Formula & Symmetry & Case & Functional & Remark & Result \\
\hline
Al5 As1 P4 & Imm2 & - & GFN1-xTB (tight binding) & - & lowest optical phonon at the zone centre (negative if imaginary) 74.92 cm⁻¹ \\
Co1 Fe2 Mn1 & P4/mmm & - & MACE-MPA-0 (machine-learned potential) & - & lowest optical phonon at the zone centre (negative if imaginary) 54.52 cm⁻¹ \\
Mo1 Pt1 Se4 & P-6m2 & - & DFT (LDA) & - & lowest optical phonon at the zone centre (negative if imaginary) 25.88 cm⁻¹ \\
C8 Ge1 Si7 & P3m1 & - & DFT (LDA) & - & lowest optical phonon at the zone centre (negative if imaginary) 97.62 cm⁻¹; mean electronic relative permittivity 7.125; long-wavelength refractive index (mean over directions) 2.669; birefringence (extraordinary less ordinary index) 0.043 \\
Cd2 Hg1 Se4 Zn1 & Cm & - & DFT-PBE & - & lowest optical phonon at the zone centre (negative if imaginary) 24.58 cm⁻¹ \\
LiAlS2 (lithium aluminum disulfide) & R3m & lattice parameters set to LiAlSe2 values & PET-OMat-S (machine-learned potential) & - & lowest optical phonon at the zone centre (negative if imaginary) 99.93 cm⁻¹ \\
Bi1 Na2 Nb1 O6 & R3 & - & DFT-PBEsol & - & lowest optical phonon at the zone centre (negative if imaginary) 57.96 cm⁻¹; mean electronic relative permittivity 6.408; long-wavelength refractive index (mean over directions) 2.531 \\
Zr2N2S & P63/mmc & +0.75% shear strain between [1-100] and [11-20] & DFT (LDA) & - & lowest optical phonon at the zone centre (negative if imaginary) 75.90 cm⁻¹; mean electronic relative permittivity 9.816; long-wavelength refractive index (mean over directions) 3.133 \\
Na2 Ni1 O2 & Immm & +3% [100] uniaxial strain & DFT-PBEsol & - & lowest optical phonon at the zone centre (negative if imaginary) 141.9 cm⁻¹ \\
C3 Hf1 Si2 & P3m1 & - & PET-MAD-S 1.6 (machine-learned potential) & - & lowest optical phonon at the zone centre (negative if imaginary) 34.11 cm⁻¹ \\
fluorite magnesium fluoride & Fm-3m & - & DFT-PBE & - & lowest optical phonon at the zone centre (negative if imaginary) 234.2 cm⁻¹ \\
La3 N1 Sc1 & Pm-3m & - & MACE-MPA-0 (machine-learned potential) & - & lowest optical phonon at the zone centre (negative if imaginary) 56.08 cm⁻¹ \\
GeO2 & Pa-3 & at 12 GPa & CHGNet 0.3.0+D3(BJ) (machine-learned potential) & - & lowest optical phonon at the zone centre (negative if imaginary) 102.5 cm⁻¹ \\
C2 Ti1 Zr1 & P4/mmm & - & DFT-PBEsol & - & lowest optical phonon at the zone centre (negative if imaginary) 248.2 cm⁻¹ \\
Mo1 O4 W1 & Pc & - & SevenNet-l3i5 (machine-learned potential) & doubtful: it relaxed to a cell whose proportions differ from the given one's by over 8% & lowest optical phonon at the zone centre (negative if imaginary) 77.90 cm⁻¹ \\
Ca1 O4 Zn3 & C2/m & - & DFT (LDA) & - & lowest optical phonon at the zone centre (negative if imaginary) 119.0 cm⁻¹ \\
SnSi3 & P-4m2 & +1% biaxial strain in the (110) plane & DFT-PBE & - & lowest optical phonon at the zone centre (negative if imaginary) 100.3 cm⁻¹ \\
Ga1 In4 P5 & Cm & - & PET-OMat-S+D3(BJ) (machine-learned potential) & - & lowest optical phonon at the zone centre (negative if imaginary) 56.93 cm⁻¹ \\
Hf1 O6 Pb1 Sn1 Sr1 & Pmmm & at a pressure of 9 GPa & DFT-PBE & - & lowest optical phonon at the zone centre (negative if imaginary) -165.2 cm⁻¹ \\
Bi2S3 (bismuth sulfide) & - & nanosheet & PET-OMat-S (machine-learned potential) & - & lowest optical phonon at the zone centre (negative if imaginary) 39.73 cm⁻¹ \\
SiGeO4 & I41md & -1% uniaxial strain along [001] & PET-MAD-S 1.6 (machine-learned potential) & - & lowest optical phonon at the zone centre (negative if imaginary) 196.0 cm⁻¹ \\
Al1 Ga1 In1 Sc1 Se6 & Cm & - & SevenNet-0 (machine-learned potential) & - & lowest optical phonon at the zone centre (negative if imaginary) 46.28 cm⁻¹ \\
Ag1 Cu1 I3 K1 & Pmm2 & - & PET-MAD-S 1.6 (machine-learned potential) & - & lowest optical phonon at the zone centre (negative if imaginary) 25.84 cm⁻¹ \\
Bi1 Sb1 Se3 & - & nanosheet, +1.2% in-plane biaxial strain & DFT (LDA) & - & lowest optical phonon at the zone centre (negative if imaginary) 48.10 cm⁻¹ \\
wurtzite aluminum nitride & P63mc & - & DFT-PBEsol & - & lowest optical phonon at the zone centre (negative if imaginary) 233.4 cm⁻¹ \\
Al1 B1 N2 & P-6m2 & at a pressure of 4 GPa & MACE-MPA-0+D3(BJ) (machine-learned potential) & - & lowest optical phonon at the zone centre (negative if imaginary) -295.2 cm⁻¹ \\
Hg1 S1 Se1 Zn1 & Pmm2 & - & Stillinger-Weber (force field) & - & lowest optical phonon at the zone centre (negative if imaginary) 96.50 cm⁻¹ \\
Pb1 Se1 Te1 Zn1 & Fmmm & - & PET-OMat-S (machine-learned potential) & - & lowest optical phonon at the zone centre (negative if imaginary) -48.16 cm⁻¹ \\
Al4 As1 P2 Sb1 & Pmm2 & ε = +2% along [010], all other strain components zero & SevenNet-l3i5 (machine-learned potential) & - & lowest optical phonon at the zone centre (negative if imaginary) 78.30 cm⁻¹ \\
As2 In2 Sr1 & P63/mmc & -3.6% [11-20] uniaxial strain & DFT (r2SCAN) & - & lowest optical phonon at the zone centre (negative if imaginary) 32.40 cm⁻¹ \\
Cl6 Pb1 Si1 & P312 & - & PBEsol+D3 & - & lowest optical phonon at the zone centre (negative if imaginary) -47.28 cm⁻¹ \\
Ge1 Pd3 Y1 & P4mm & - & DFT-PBEsol & - & lowest optical phonon at the zone centre (negative if imaginary) 61.98 cm⁻¹ \\